Within PET-OMat-S (machine-learned potential), scandium orthotantalate (Cmc2₁, orthorhombic) is found to have a lowest optical phonon at the zone centre (negative if imaginary) of 48.47 cm⁻¹.
LiMg (P6̄m2, hexagonal) (-0.75% equibiaxial strain in (101̄0)) was studied in CHGNet 0.3.0 (machine-learned potential), where its lowest optical phonon at the zone centre (negative if imaginary) equals 129.0 cm⁻¹.
Within optB88-vdW, cuprite (red copper oxide) (+2.4% equibiaxial strain in (111)) is found to have a lowest optical phonon at the zone centre (negative if imaginary) of -53.91 cm⁻¹.
Within PBE, SnSi3O8 (C2) is found to have a lowest optical phonon at the zone centre (negative if imaginary) of 69.00 cm⁻¹.
Within PET-MAD-S 1.6 (machine-learned potential), Lu₂ScAl₉ (P3̄m1, trigonal) is found to have a lowest optical phonon at the zone centre (negative if imaginary) of 85.02 cm⁻¹.
Cd4Zn3SeTe6 (R3m) was studied in PET-MAD-S 1.6 (machine-learned potential), where its lowest optical phonon at the zone centre (negative if imaginary) equals 18.02 cm⁻¹.
PdAs2 (C2/c) was studied in PET-OMat-S (machine-learned potential), where its lowest optical phonon at the zone centre (negative if imaginary) equals 70.56 cm⁻¹.
ordered FeSn₀.₅Si₀.₅ (P6̄m2, hexagonal) was studied in MACE-MPA-0 (machine-learned potential), where its lowest optical phonon at the zone centre (negative if imaginary) equals 43.97 cm⁻¹.
InGaAl₂N₄ (P3m1, trigonal) was studied in PET-MAD-S 1.6 (machine-learned potential), where its lowest optical phonon at the zone centre (negative if imaginary) equals 85.35 cm⁻¹.
Within bond-order (force field), CdZnTe2 (R3m) (-2.25% biaxial strain in the (0001) plane) is found to have a lowest optical phonon at the zone centre (negative if imaginary) of 61.06 cm⁻¹.
As measured, BaTiO3 (Pm-3m) has a refractive index of 2.4 (cubic perovskite, single crystal, paraelectric phase). As measured, BaTiO3 (P4mm) has an electronic permittivity of 5.76 (square of refractive index). As measured, BaTiO3 (tetragonal, P4mm) has a size of the birefringence of 0.055 (single crystal, 298 K, negative, n_c - n_a = -0.055). Within PBE, cubic barium metatitanate is found to have a lowest optical phonon at the zone centre (negative if imaginary) of -246.6 cm⁻¹, a mean electronic relative permittivity of 6.730, a long-wavelength refractive index (mean over directions) of 2.594 and a birefringence (extraordinary less ordinary index) of 0.000.
Sn2SiGe3 (P3m1) was studied in PET-OMAD-S (machine-learned potential), where its lowest optical phonon at the zone centre (negative if imaginary) equals 29.21 cm⁻¹.
zinc tin nitride (R3m, rhombohedral) was studied in PBEsol, where its lowest optical phonon at the zone centre (negative if imaginary) equals 91.42 cm⁻¹.
Within Tersoff (force field), Ge3Si (R3m) (+3.6% shear strain between [0001] and [11-20]) is found to have a lowest optical phonon at the zone centre (negative if imaginary) of 116.6 cm⁻¹.
SrSnTi₂O₆ (P4/mmm, tetragonal) was studied in MACE-MPA-0 (machine-learned potential), where its lowest optical phonon at the zone centre (negative if imaginary) equals -173.4 cm⁻¹.
ordered In₀.₅Al₀.₅P (P4̄m2, tetragonal) was studied in PW91, where its lowest optical phonon at the zone centre (negative if imaginary) equals 100.4 cm⁻¹.